At the r2SCAN+rVV10 level, Mo(NtBu)2(NMe2)2 adsorbed on Si(100)-(2×1), with one Cl on each dimer atom (coverage 0.42 per nm², intact) (remark: the gap nearly closes, so it's sensitive to the cell and method) shows a minimum non-bonding separation of adsorbate H from surface Cl of 2.89 Å.